r2SCAN+rVV10 gives F2 O5 Rb12 in C2/m a mean Bader basin volume V_Bader of Rb of 27.5 Å^3, a mean Bader basin volume V_Bader of O of 23.0 Å^3 and a mean Bader basin volume V_Bader of F of 16.7 Å^3. DFT (r2SCAN) predicts that Ga3 Ni1 Ti4 in Pmm2 has a mean Bader basin volume V_Bader of Ti of 11.7 Å^3, a mean Bader basin volume V_Bader of Ni of 17.8 Å^3 and a mean Bader basin volume V_Bader of Ga of 19.4 Å^3. r2SCAN+rVV10 gives Br6 Pb1 Rb1 Sb1 in P312 a mean Bader basin volume V_Bader of Rb of 29.7 Å^3, a mean Bader basin volume V_Bader of Pb of 25.5 Å^3, a mean Bader basin volume V_Bader of Sb of 20.6 Å^3 and a mean Bader basin volume V_Bader of Br of 43.0 Å^3. r2SCAN+rVV10 predicts that C4H4AgF4N2NbO in Cmce has a mean Bader basin volume V_Bader of F of 15.9 Å^3. DFT (r2SCAN) gives Al1 Hf3 Rh4 in P4/mmm a mean Bader basin volume V_Bader of Hf of 12.7 Å^3, a mean Bader basin volume V_Bader of Rh of 20.9 Å^3 and a mean Bader basin volume V_Bader of Al of 9.0 Å^3. r2SCAN+rVV10 predicts that Br2 Cl6 Pu1 in C2/c has a mean Bader basin volume V_Bader of Pu of 18.4 Å^3, a mean Bader basin volume V_Bader of Br of 32.5 Å^3 and a mean Bader basin volume V_Bader of Cl of 32.0 Å^3. r2SCAN+rVV10 gives Ta4Ni3Te16 in C2/m a mean Bader basin volume V_Bader of Ni of 12.9 Å^3, a mean Bader basin volume V_Bader of Ta of 14.8 Å^3 and a mean Bader basin volume V_Bader of Te of 32.0 Å^3. DFT (r2SCAN) gives ordered Ba0.5Sr0.5Pd2Si in P-6m2 a mean Bader basin volume V_Bader of Ba of 27.9 Å^3, a mean Bader basin volume V_Bader of Sr of 19.8 Å^3, a mean Bader basin volume V_Bader of Pd of 22.3 Å^3 and a mean Bader basin volume V_Bader of Si of 19.1 Å^3.